First-principles data

We ran HSE06 hybrid DFT on Si in place of C close to the boundary between the SiO<sub>2</sub> film and the 4H-SiC(1-100) substrate (0.2 Å into the amorphous SiO2 from interface 1, at a site bonded to 1 O + 3 Si, Fermi level at the VBM of 4H-SiC, against Si and graphite) (remark: one site in one model; includes a wider rearrangement of the stack; not checked against measurements) and found that its formation energy (charge +2) is 0.29 eV.
When cyclo[C(CC)CCCHCHCH] adsorbed on Mo(321) is calculated with rev-vdW-DF2 (remark: this method missed its lab check), the formation energy (against CH4(g) and H2(g)) is 6.71 eV.
When interstitial O in amorphous InGaZnO<sub>4</sub> (cooling rate of 3 × 10¹² K/s) (at a site where it rests at charge 0 as a peroxide ion, with O bonded to Ga at 1.92 Å, In at 2.22 Å, and O bonded to Ga at 1.94 Å, In at 2.14 Å, Fermi level at the conduction band minimum, against ½O2) is calculated with HISS (remark: a learned potential made the glass; not checked against measurements, and a related check on crystals missed; one site in one model), the formation energy (charge 0) is 0.70 eV and the formation energy (charge -2) is -1.36 eV.
When F occupying the oxygen site in amorphous 2:2:1 In-Ga-Zn oxide (at an O site originally bonded to Zn at 1.98 Å, Zn at 1.99 Å, In at 2.13 Å, In at 2.33 Å, Fermi level at the conduction band minimum, against ½F2 and ½O2) is calculated with r2SCAN meta-GGA (remark: a learned potential made the glass; not checked against measurements; one site in one model), the formation energy (charge +1) is -1.20 eV.
We ran rev-vdW-DF2 on CH3CH2CHC adsorbed on Ru(0001) (remark: this method missed its lab check) and found that its formation energy (against CH4(g) and H2(g)) is 2.25 eV.
We ran rev-vdW-DF2 on cyclo-[CH<sub>2</sub>CH<sub>2</sub>CH<sub>2</sub>CH<sub>2</sub>CH] on Si-terminated CoSi<sub>2</sub>(111) (remark: this method missed its lab check) and found that its formation energy (against CH4(g) and H2(g)) is 3.26 eV.
We ran r2SCAN+rVV10//rev-vdW-DF2 on Mo(C<sub>6</sub>H<sub>6</sub>) adsorbed on the Mo/N-terminated (001) surface of β-Mo<sub>2</sub>N (remark: the same calculation in rev-vdW-DF2 missed its lab check) and found that its formation energy (against Mo(s), CH4(g) and H2(g)) is 6.80 eV.
When AlH(CH3) adsorbed on Al-terminated θ-CuAl2(001) precovered with 2.2 acac per nm² (1.83 nm² cell, acac: acetylacetonate) is calculated with optB88-vdW//rev-vdW-DF2 (remark: the same calculation in rev-vdW-DF2 missed its lab check on clean surfaces; the surface itself rearranges; the layer has a lower arrangement that the search missed), the formation energy (against Al(s) and CH4(g)) is -0.49 eV.
We ran rev-vdW-DF2 on cyclo[CCCHCHCH] adsorbed on Al/Sc-terminated Al3Sc(111) precovered with 13.8 Al per nm² (1.16 nm² cell) (remark: this method missed its lab check on clean surfaces; the surface itself rearranges; an adsorbed state may be short-lived) and found that its formation energy (against CH4(g) and H2(g)) is 5.72 eV and its change in adsorption energy from the clean surface (positive if weaker) is 0.51 eV.
When SiF2CH3 adsorbed on Si-terminated TaSi2(10-12) is calculated with r2SCAN+rVV10//rev-vdW-DF2 (remark: the same calculation in rev-vdW-DF2 missed its lab check), the formation energy (against CH4(g), SiH4(g), HF(g) and H2(g)) is -3.16 eV.
When CH<sub>2</sub>C(CH)O/Ir(111) is calculated with r2SCAN+rVV10//rev-vdW-DF2 (remark: the same calculation in rev-vdW-DF2 missed its lab check), the formation energy (against CH4(g), H2O(g) and H2(g)) is 3.51 eV.
We ran RPBE on r2SCAN geometries on amorphous Ru<sub>50</sub>Zr<sub>50</sub> with one ruthenium atom removed (mean over sites) (remark: not checked against measurements; a learned potential made the glass; sites were chosen for an easy hop of the host's atom) and found that its formation energy (against bulk Ru) is 0.93 eV.
When hydrogen interstitial close to the amorphous SiO<sub>2</sub>/amorphous InGaZnO<sub>4</sub> interface (0.3 Å into the amorphous SiO2 from interface 2, bonded to 1 O at charge +1, bonded to 1 In + 1 Zn at charge -1, Fermi level at the VBM of amorphous InGaZnO4, against H2 molecules) is calculated with HISS (remark: one site in one model; the H stays a proton, with its electrons on the stack's own atoms; a charge may be bound only by the small cell; not checked against measurements), the formation energy (charge 0) is 0.55 eV.
We ran optB88-vdW//rev-vdW-DF2 on SiCl2SiCl3 adsorbed on Si-terminated tetragonal MoSi2(112) precovered with 9.7 O per nm² (1.24 nm² cell) (remark: the same calculation in rev-vdW-DF2 missed its lab check on clean surfaces; the surface itself rearranges; the layer rearranges into a lower form than its reference; the layer has a lower arrangement that the search missed; the search may have missed a lower arrangement of the layer; may include a further rebuilding of the surface) and found that its formation energy (against HCl(g), SiH4(g) and H2(g)) is -5.53 eV and its change in adsorption energy from the clean surface (positive if weaker) is 0.08 eV.
When CH<sub>2</sub>C(O)CHC(CH<sub>2</sub>)O/Rh(111) is calculated with rev-vdW-DF2 (remark: this method missed its lab check), the formation energy (against CH4(g), H2O(g) and H2(g)) is 4.47 eV.
We ran HSE06 hybrid DFT on N on O's site in amorphous In-Ga-Zn oxide (In:Ga:Zn = 3:1:2) (mean over 3 sites with 3 In around the defect's anion, Fermi level at the conduction band minimum, against ½N2 and ½O2) (remark: a learned potential made the glass; not checked against measurements, and a related check on crystals missed) and found that its formation energy (charge -1) is 4.61 eV.